Calculated properties

(110)-stacked superlattice of perovskite-structured SrTiO$_3$ and LaAlO$_3$, 3 and 1 cation planes in turn, stress-free, space group Pmma, pseudocubic axes a ≤ b, single domain at 0 K and fixed strain; DFT-PBEsol (remark: the same calculation in r2SCAN+rVV10 missed its lab check; its symmetry isn't settled; omits the quantum motion that keeps real SrTiO3 non-polar); lowest principal static permittivity 79.4; middle principal static permittivity 108; highest principal static permittivity 208
reaction Ru(C2H5)Cp(CO)2* + O* → Ru(cyclo[CCHCHCHCH])(C2H5)(CO)2* + OH* on Ru(0001); harmonic transition-state theory on rev-vdW-DF2 (remark: this method missed its lab check on barriers); log10 of the forward rate constant in s⁻¹ (200 °C, per site at unit coverages) 2.0; log10 of the forward rate constant in s⁻¹ (300 °C, per site at unit coverages) 3.9; log10 of the forward rate constant in s⁻¹ (400 °C, per site at unit coverages) 5.3
additional silicon atom in the amorphous Ta$_{50}$N$_{32}$O$_{18}$ matrix, starting positions at the largest voids, after relaxation, mean over sites; RPBE on r2SCAN geometries (remark: the same calculation in r2SCAN missed its lab check; a learned potential made the glass; the glass settled further at some sites; single hops understate the barrier to diffusion); barrier of the easiest single hop 1.25 eV; solution energy at the easiest hop's saddle (against bulk Si) 1.98 eV
otherwise H-covered Si(001)-(2×1) with SB steps (rebonded), reaction Si3H8(g) → SiH(SiH3)2* + H* (dissociative adsorption) at the two atoms of the upper terrace's last dimer (bare Si and bare Si), 4.73 nm² supercell; r2SCAN+rVV10; Si-Si distance at the transition state (a bond that the reaction forms) 2.94 Å; H-Si distance at the transition state (a bond that the reaction forms) 1.62 Å; Si-H distance at the transition state (a bond that the reaction breaks) 1.70 Å; lower bound on the transition state's imaginary frequency 95 cm-1